Calculated properties

According to HSE, Mg$_{2}$Hg$_{3}$Zn$_{3}$S$_{8}$ (P3m1) has a volume of 22.8 Å³/atom.
At the LDA level, Sc$_{2}$TeS (R3m) (+2% (11$\bar{2}$0) biaxial strain) shows a mean Fermi velocity of 2.861 10⁵ m/s, an energy relative to the unstrained cell of 9.071 meV/atom and a mean in-plane stress, positive in tension of 3.772 GPa.
According to HSE, Na$_{4}$GaBr$_{5}$ (I4/m) has a calculated band gap of 3.79 eV.
According to GGA-PBEsol, Sc$_{4}$Au$_{6}$CuAg (I4mm) has a volume of 17.5 Å³/atom.